Simulation summary

DFT-LDA predicts that NbNiSi in P4<sub>2</sub>/mmc, tetragonal (remark: doubtful: it includes the strain energy of another functional's geometry) has an energy of formation of -0.12 eV per atom.
DFT-LDA predicts that Sn<sub>3</sub>SSe<sub>5</sub> in R3, rhombohedral (remark: doubtful: it includes the strain energy of another functional's geometry) has an energy of formation of -0.36 eV per atom.
PET-OMat-S (machine-learned potential) predicts that Y2Hf2Zr3Ti in Fmm2 has an energy of formation of 0.12 eV per atom.
DFT (PBEsol) predicts that Na<sub>5</sub>Li<sub>3</sub>O<sub>4</sub> in P-43m, cubic has an energy of formation of -1.37 eV per atom.
DFT-LDA gives CuAuIn<sub>2</sub> in Cmmm, orthorhombic (remark: doubtful: it includes the strain energy of another functional's geometry) an energy of formation of -0.03 eV per atom.
DFT-LDA gives AlGa3TeSeS2 in P1 an energy of formation of -0.55 eV per atom.
DFT (PBEsol) gives NiZnSn<sub>2</sub> in P-3m1, trigonal an energy of formation of -0.19 eV per atom.
PBE+D2 gives an isolated sheet of ZrSnS<sub>4</sub> in P2/m, monoclinic (1L) (remark: doubtful: it includes the strain energy of another functional's geometry) an energy of formation of -0.90 eV per atom.
r²SCAN+rVV10 predicts that Mn<sub>2</sub>P<sub>2</sub>As<sub>3</sub>Cl<sub>3</sub> in P31m, trigonal (remark: doubtful: it includes the strain energy of another functional's geometry) has an energy of formation of -0.55 eV per atom.
PBE+D3(BJ) gives Cs<sub>2</sub>Pb<sub>2</sub>IBr<sub>5</sub> in I4/mmm, tetragonal (remark: doubtful: it includes the strain energy of another functional's geometry) an energy of formation of -1.46 eV per atom.
PET-OMat-S (machine-learned potential) gives Ni3PdSiGe3 in Pm an energy of formation of -0.35 eV per atom.
PET-OMAD-S (machine-learned potential) gives In3AlGaN5 in Cm an energy of formation of -0.38 eV per atom.